Calculated properties

orthorhombic CoGeMn was studied in PET-OMat-S (machine-learned potential), where its energy of formation equals -0.22 eV per atom. Within LDA, ordered Mg<sub>6</sub>ZnIn<sub>1.5</sub>Ga<sub>0.5</sub> (P-6, No. 174) is found to have an energy of formation of -0.12 eV per atom. CsCl-type AlY was studied in PBEsol, where its energy of formation equals -0.44 eV per atom. intermetallic MnCoPtGa (F-43m, No. 216) was studied in PET-OMat-S (machine-learned potential), where its energy of formation equals -0.38 eV per atom. Within PET-OMAD-S (machine-learned potential), AgPd5InSb (I4mm) is found to have an energy of formation of -0.31 eV per atom. intermetallic BaCa<sub>2</sub>Au<sub>2</sub> (I4/mmm, No. 139) was studied in r2SCAN, where its energy of formation equals -0.65 eV per atom. Within rev-vdW-DF2, the hafnium titanium telluride HfTi<sub>2</sub>Te<sub>6</sub> (P-31c, No. 163) is found to have an energy of formation of -0.74 eV per atom. Within r2SCAN, intermetallic Fe<sub>2</sub>CuCo<sub>2</sub>Pt<sub>4</sub> (C2/m, No. 12) is found to have an energy of formation of -0.19 eV per atom. intermetallic LuNiIn<sub>2</sub> (Cmcm, No. 63) was studied in PBEsol, where its energy of formation equals -0.44 eV per atom. A 2D sheet of tantalum palladium telluride TaPdTe<sub>2</sub> (P2<sub>1</sub>/c, No. 14) (1 layer thick) was studied in vdW-DF3-opt2 (remark: doubtful: it includes the strain energy of another functional's geometry), where its energy of formation equals -0.22 eV per atom. Ba2TiSnO6 (P4/mmm) was studied in r2SCAN, where its energy of formation equals -2.98 eV per atom. Pt2Zn4AlSi (P-6m2) was studied in BLYP (remark: doubtful: it includes the strain energy of another functional's geometry), where its energy of formation equals -0.37 eV per atom. Within PET-OMat-S (machine-learned potential), intermetallic Ta<sub>5</sub>Ti (P-6m2, No. 187) is found to have an energy of formation of 0.18 eV per atom. intermetallic SrRhZn (P4/nmm, No. 129) was studied in PET-OMAD-S (machine-learned potential), where its energy of formation equals -0.34 eV per atom. Zr2NiCu (P21/m) was studied in r2SCAN+rVV10, where its energy of formation equals -0.30 eV per atom. Ni2In3Au5Ag2 (Imm2) was studied in optPBE-vdW (remark: doubtful: it includes the strain energy of another functional's geometry), where its energy of formation equals -0.05 eV per atom. intermetallic IrRh<sub>2</sub>Co<sub>2</sub>Ni<sub>3</sub> (Fmmm, No. 69) was studied in BEEF-vdW (remark: doubtful: it includes the strain energy of another functional's geometry), where its energy of formation equals 0.04 eV per atom. Within MACE-MPA-0 (machine-learned potential), ordered Ta<sub>0.875</sub>Nb<sub>0.125</sub> (I4/mmm, No. 139) is found to have an energy of formation of 0.00 eV per atom. Within PBEsol, Al5P4Sb (Imm2) is found to have an energy of formation of -0.45 eV per atom. AsIn<sub>5</sub>N<sub>2</sub>Sb<sub>2</sub> (Cm, No. 8) was studied in r2SCAN, where its energy of formation equals -0.02 eV per atom. the rubidium aluminum selenide RbAlSe<sub>2</sub> (C2/c, No. 15) was studied in HSE06, where its energy of formation equals -1.31 eV per atom. CaMgP2Te3Se3 (P1) was studied in r2SCAN+D3(BJ), where its energy of formation equals -0.70 eV per atom. Within MACE-MPA-0 (machine-learned potential), intermetallic NbIr (Pnma, No. 62) is found to have an energy of formation of -0.47 eV per atom. Within rev-vdW-DF2, a 2D sheet of GeSSe (P2<sub>1</sub>/c, No. 14) (1 layer thick) is found to have an energy of formation of -0.24 eV per atom. Within HSE06, intermetallic PtCu<sub>2</sub>Ni<sub>4</sub> (P-1, No. 2) (remark: doubtful: it includes the strain energy of another functional's geometry) is found to have an energy of formation of -0.12 eV per atom. intermetallic CoNiCu<sub>2</sub> (R3m, No. 160) was studied in HSE06 (remark: doubtful: it includes the strain energy of another functional's geometry), where its energy of formation equals 0.04 eV per atom. intermetallic WCoPt (Imm2, No. 44) was studied in r2SCAN+rVV10 (remark: doubtful: it includes the strain energy of another functional's geometry), where its energy of formation equals -0.06 eV per atom. intermetallic AgCu (P4/nmm, No. 129) was studied in PBEsol, where its energy of formation equals 0.04 eV per atom. the rubidium lithium antimonide Rb<sub>2</sub>LiSb (Cmcm, No. 63) was studied in r2SCAN, where its energy of formation equals -0.61 eV per atom. the platinum telluride Pt<sub>8</sub>Te (I4/mmm, No. 139) was studied in HSE06 (remark: doubtful: it includes the strain energy of another functional's geometry), where its energy of formation equals -0.04 eV per atom. Within PET-OMat-S (machine-learned potential), the scandium zinc silicide Sc<sub>4</sub>Zn<sub>3</sub>Si (R-3m, No. 166) is found to have an energy of formation of -0.46 eV per atom. ordered ZnSnAs<sub>0.5</sub>Sb<sub>1.5</sub> (C2, No. 5) was studied in r2SCAN, where its energy of formation equals -0.14 eV per atom.